Calculated properties

Al₂Ga₂As₃Sb (space group R3m, No. 160) was studied in SCAN, where its calculated minimum direct band gap equals 0.162 eV.

Within HSE06, HgAgNaSiTe₄ (space group I4̄, No. 82) is found to have a calculated minimum direct band gap of 1.498 eV.

Within LDA (VWN), HfZr2S4Se2 (space group P-3m1) is found to have a calculated minimum direct band gap of 1.151 eV.

Pt₂ZrSe₅Te (space group Cm, No. 8) was studied in optB88-vdW, where its calculated minimum direct band gap equals 0.464 eV.

Pb₂Au₂LiNaTe₄ (space group P2, No. 3) (uniaxial [100] strain of -3%, laterally clamped) was studied in DD-r2SCANH, where its calculated minimum direct band gap equals 2.074 eV.

LaH₂I (space group R3̄m, No. 166) was studied in HISS, where its calculated minimum direct band gap equals 3.840 eV.

stannite ZnCu₂GeS₄ ((001) biaxial strain, ε = -1%) was studied in GLLB-SC, where its calculated minimum direct band gap equals 1.638 eV. In experiments on unstrained ZnCu2GeS4 (stannite, I-42m), the band gap is 2.25 eV (300 K, direct).

Within r2SCAN+rVV10, Ta₂YLaO₈ (space group P2, No. 3) is found to have a calculated minimum direct band gap of 4.722 eV.

Within HSE06, Zn₃Cd₂Se₅ (space group Imm2, No. 44) is found to have a calculated minimum direct band gap of 1.901 eV.

Within HSE06, AuRaSeF (space group P4/nmm, No. 129) is found to have a calculated minimum direct band gap of 1.076 eV.

Fr2Tl2I3Br (space group Pm) (+2% uniaxial strain along [001]) was studied in HSE06, where its calculated minimum direct band gap equals 3.870 eV.

Within HSE06, TlBaO₆I (space group P312, No. 149) is found to have a calculated minimum direct band gap of 3.401 eV, a polycrystalline shear modulus in the Voigt-Reuss-Hill approximation of 30.95 GPa, a Hill Young's modulus EH of 82.19 GPa, a C11 of 162.3 GPa, a C12 of 96.64 GPa and a C13 of 44.20 GPa.

Within rev-vdW-DF2, InNbO4 (space group Pnc2) (+2.4% biaxial strain in the (001) plane, other dimensions held) is found to have a calculated minimum direct band gap of 3.075 eV.

Within r2SCANh, InSb (space group P4₂/mnm, No. 136) is found to have a calculated minimum direct band gap of 0.495 eV. As measured, InSb (zincblende, F-43m) has a band gap of 0.18 eV (298 K).

Within r2SCAN+D3(BJ), rhombohedral MoS₂ (uniaxial [0001] strain of +3%, laterally clamped) is found to have a calculated minimum direct band gap of 1.818 eV.

Within HSE06, InCd₂NaSe₂S₂ (space group Fmm2, No. 42) is found to have a calculated minimum direct band gap of 2.188 eV.

Within optPBE-vdW, Cd₂BaO₃ (space group P3̄m1, No. 164) is found to have a calculated minimum direct band gap of 1.050 eV.

In₂MgS₄ (space group I4̄2m, No. 121) was studied in AM05, where its calculated minimum direct band gap equals 1.743 eV.

Within DD-r2SCANH, 8H-SiC (space group P63mc) (+3% uniaxial strain along [0001]) is found to have a calculated minimum direct band gap of 4.136 eV. Measurements on unstrained SiC (3C, F-43m) find a smallest direct gap of 6.0 eV (298 K).

NaCdAsO4 (space group I-4) (on the lattice of NaZnAsO4) was studied in HSE06, where its calculated minimum direct band gap equals 4.560 eV.

Within HSE06, Pb₂CdSe₃ (space group P3̄m1, No. 164) is found to have a calculated minimum direct band gap of 1.021 eV, a direction-averaged hole mass mh (harmonic mean) of 0.372 m₀, a polycrystalline shear modulus in the Voigt-Reuss-Hill approximation of 22.13 GPa, a Hill Young's modulus EH of 58.69 GPa, a C11 of 83.07 GPa and a C12 of 43.85 GPa.

Ag₂NaCsSe₂ (space group P3̄m1, No. 164) was studied in WC (remark: doubtful: the gap is so narrow that the bands may be crossed or inverted), where its calculated minimum direct band gap equals 0.046 eV.

Al₄CdAs₄Se (space group R3m, No. 160) was studied in r2SCAN, where its calculated minimum direct band gap equals 2.070 eV.

WSnO₅ (space group Cm, No. 8) was studied in HSE06, where its calculated minimum direct band gap equals 2.505 eV.